Calculated properties

HSE run on Rb₃Sc₃US₈ [R3̄m, no. 166] finished: calculated band gap = 2.4 eV
r²SCAN run on PdPt2Au [R-3m] finished: reflectance (450 nm) = 65 %, reflectance (550 nm) = 69 %, reflectance (633 nm) = 72 %, reflectance (650 nm) = 73 %
r2SCAN shifted to the HSE06 gap run on Cs₃Al₂F₉ [P6₃/mmc, no. 194] finished: refractive index at 589 nm (across c) = 1.47, refractive index at 589 nm (along c) = 1.46
r2SCAN+SOC run on alpha-LiAlO2 [R-3m] finished: valence spin splitting = 0.00 meV, valence spin splitting coefficient α = 0.00 eV Å, conduction spin splitting = 0.00 meV, conduction spin splitting coefficient α = 0.00 eV Å
r2SCAN+rVV10 run on Rb₂Mg₃Br₈ [C2/m, no. 12] finished: field gradient Vzz (Rb) = -4.71 ×10²¹ V/m², field gradient's asymmetry (Rb) = 0.20, quadrupole coupling size (Rb) = 15.2 MHz, highest NQR line (Rb) = 7.65 MHz
r2SCAN+rVV10 run on ScSb2S4Br [C2/m] finished: mean Bader charge (Sc) = 1.88 e, mean Bader charge (Sb) = 1.29 e, mean Bader charge (S) = -0.94 e, mean Bader charge (Br) = -0.70 e
r2SCAN+rVV10 run on C12H16N6O6 [P21/c] finished: calculated band gap = 2.3 eV
r²SCAN run on CuMgInF6 [P42nm] finished: plasma frequency = 0.57 eV, rms Fermi velocity = 1.35 ×10⁵ m/s, resistivity times mean free path = 333 ×10⁻¹⁶ Ω m², lowest plasma frequency = 0.55 eV, highest plasma frequency = 0.59 eV, resistivity times mean free path along best axis = 291 ×10⁻¹⁶ Ω m²